Calculated properties

We ran HSE06 on the ullmannite-type IrSbSe (210) surface [P2$_1$3, no. 198] (Sb termination above Ir, from the bulk band edges) and found that its E$_{vac}$ − E$_{CBM}$ is 3.76 eV.

When the Ca$_2$SiF$_8$ (110) surface [C2/m, no. 12] (F termination above Ca, from the bulk band edges) is calculated with r²SCAN, the E$_{vac}$ − E$_{CBM}$ is -0.56 eV.

When the Sr$_5$SeS$_4$ (31$\bar{2}$) surface [C2/m, no. 12] (Sr$_5$SeS$_4$ termination above Sr$_5$SeS$_4$, from the bulk band edges) is calculated with r2SCAN+rVV10, the E$_{vac}$ − E$_{CBM}$ is 2.06 eV.

When the ScInW$_2$O$_8$ (0001) surface [P$\bar{3}$m1, no. 164] (a half-occupied layer of In termination above O, from the bulk band edges) is calculated with r2SCAN+U, the E$_{vac}$ − E$_{CBM}$ is 3.63 eV.

We ran r2SCAN+rVV10 on the (101) surface of Hg2ZnTe3 [Cc] (ending in Te over Hg2ZnTe, from the bulk band edges) and found that its E$_{vac}$ − E$_{CBM}$ is 4.91 eV.

We ran r²SCAN on the MgInAlF$_6$ (11$\bar{2}$0) surface [P312, no. 149] (F termination above F and F, from the bulk band edges) and found that its E$_{vac}$ − E$_{CBM}$ is 2.40 eV.

When the BaSrCa$_2$Te$_4$ (10$\bar{1}$) surface [P2/m, no. 10] (Te termination above SrCa, from the bulk band edges) is calculated with HSE06, the E$_{vac}$ − E$_{CBM}$ is 2.73 eV.

We ran HSE06 on the Rb$_2$Nb$_6$VCl$_{18}$ (01$\bar{1}$2) surface [R$\bar{3}$, no. 148] (Rb termination above Cl, from the bulk band edges) and found that its E$_{vac}$ − E$_{CBM}$ is 3.05 eV.

When the Zn$_3$BeTe$_4$ (100) surface [P$\bar{4}$3m, no. 215] (a half-occupied layer of Zn termination above 2 Te, from the bulk band edges) is calculated with HSE06, the E$_{vac}$ − E$_{CBM}$ is 2.56 eV.

We ran r²SCAN on the rhombohedral gallium trifluoride (10$\bar{1}$4) surface (F termination above GaF, from the bulk band edges) and found that its E$_{vac}$ − E$_{CBM}$ is 6.26 eV.

We ran HSE06 on the half-Heusler ScNiBi (100) surface (Ni termination above ScBi, from the bulk band edges) and found that its E$_{vac}$ − E$_{CBM}$ is 3.30 eV.

When the NaDyNiWO$_6$ (100) surface [P2$_1$, no. 4] (O termination above O, O and Dy, from the bulk band edges) is calculated with r2SCAN+U (remark: 4f levels left out), the E$_{vac}$ − E$_{CBM}$ is 2.99 eV.